{"formula": "Au2InGaSe4", "sg": "I222", "xc": "r²SCAN+rVV10", "total magnetic moment per atom [μ_B/atom]": 0.00}
{"formula": "Co1 Fe1 Ge1 Li1", "sg": "I-4m2", "xc": "r²SCAN", "total magnetic moment per atom [μ_B/atom]": 0.00}
{"formula": "K2AgCuCl6", "sg": "P21/c", "xc": "r²SCAN+rVV10", "total magnetic moment per atom [μ_B/atom]": 0.00}
{"formula": "Ca2 N3 Nb1", "sg": "C2/m", "xc": "GGA-PBE", "total magnetic moment per atom [μ_B/atom]": 0.00}
{"formula": "Ce2B3C5", "sg": "Amm2", "xc": "r²SCAN", "total magnetic moment per atom [μ_B/atom]": 0.00}
{"formula": "As1 B1 S3", "sg": "P213", "xc": "r²SCAN", "total magnetic moment per atom [μ_B/atom]": 0.00}
{"formula": "Au2 Bi1 Cs1", "sg": "P4/nmm", "xc": "r²SCAN+rVV10", "total magnetic moment per atom [μ_B/atom]": 0.00}
{"formula": "Sn2 Ta1", "sg": "Fddd", "xc": "r²SCAN", "total magnetic moment per atom [μ_B/atom]": 0.00}
{"formula": "La1 Na1 O6 Ti2", "sg": "P4mm", "xc": "r²SCAN", "total magnetic moment per atom [μ_B/atom]": 0.00}
{"formula": "Ra2AgO3", "sg": "P42/mmc", "xc": "r²SCAN", "total magnetic moment per atom [μ_B/atom]": 0.00}
{"formula": "B1 Eu1 Na1 O3", "sg": "C2/m", "xc": "r²SCAN", "total magnetic moment per atom [μ_B/atom]": 1.17}
{"formula": "B4 Nb2 U1", "sg": "Immm", "xc": "r²SCAN", "total magnetic moment per atom [μ_B/atom]": 0.00}
{"formula": "Ce1 Hf3 N5", "sg": "Cmcm", "xc": "GGA-PBE", "total magnetic moment per atom [μ_B/atom]": 0.04}
{"formula": "Fe3 Ni3 O8", "sg": "R-3m", "xc": "r²SCAN+U", "total magnetic moment per atom [μ_B/atom]": 0.00}
{"formula": "Ce1 Ni6 Si2", "sg": "Cmcm", "xc": "r²SCAN", "total magnetic moment per atom [μ_B/atom]": 0.00}
{"formula": "PdTeBr8", "sg": "C2/m", "xc": "r²SCAN+rVV10", "total magnetic moment per atom [μ_B/atom]": 0.00}
{"formula": "F2 O1 Ti1", "sg": "I4122", "xc": "r²SCAN+U", "total magnetic moment per atom [μ_B/atom]": 0.00}
{"formula": "Hf1 I6 Zr2", "sg": "C2/m", "xc": "r²SCAN+rVV10", "total magnetic moment per atom [μ_B/atom]": 0.00}
{"formula": "CaHf3O6F2", "sg": "P2/c", "xc": "r²SCAN+rVV10", "total magnetic moment per atom [μ_B/atom]": 0.00}
{"formula": "delafossite AgScO2", "sg": "R-3m", "xc": "GGA-PBE", "total magnetic moment per atom [μ_B/atom]": 0.00}
{"formula": "As1 Be2 K1 Se1", "sg": "I4mm", "xc": "rev-vdW-DF2", "total magnetic moment per atom [μ_B/atom]": 0.00}
{"formula": "Be1 C1 N2", "sg": "Pc", "xc": "r²SCAN+rVV10", "total magnetic moment per atom [μ_B/atom]": 0.00}
{"formula": "In1 Na1 S4 Zn2", "sg": "P-3m1", "xc": "r²SCAN", "total magnetic moment per atom [μ_B/atom]": 0.00}
{"formula": "Bi1 Cl1 O1", "sg": "P4/ncc", "xc": "r²SCAN", "total magnetic moment per atom [μ_B/atom]": 0.00}
{"formula": "FeSbO4", "sg": "Cmm2", "xc": "r²SCAN+U", "remark": "the magnetic order is undecided", "total magnetic moment per atom [μ_B/atom]": 0.28}
{"formula": "B2 Ge1 O6 Sr1", "sg": "R-3", "xc": "HSE06", "total magnetic moment per atom [μ_B/atom]": 0.00}
{"formula": "Al1 Si2 Sr1", "sg": "P-3m1", "xc": "r²SCAN", "total magnetic moment per atom [μ_B/atom]": 0.00}
{"formula": "Eu3SnI2", "sg": "P-3m1", "xc": "r²SCAN+rVV10", "total magnetic moment per atom [μ_B/atom]": 0.00}
{"formula": "Cu1 Li3 Mn2 S4", "sg": "I-42m", "xc": "GGA-PBE", "total magnetic moment per atom [μ_B/atom]": 0.00}
{"formula": "Al1 O3 Sb1", "sg": "R3m", "xc": "r²SCAN+rVV10", "total magnetic moment per atom [μ_B/atom]": 0.00}
{"formula": "PrBi2O4Br", "sg": "P4/mmm", "xc": "r²SCAN+rVV10", "remark": "4f moments left out", "total magnetic moment per atom [μ_B/atom]": 0.00}
{"formula": "B3 Mo2 W1", "sg": "Cmcm", "xc": "GGA-PBE", "total magnetic moment per atom [μ_B/atom]": 0.00}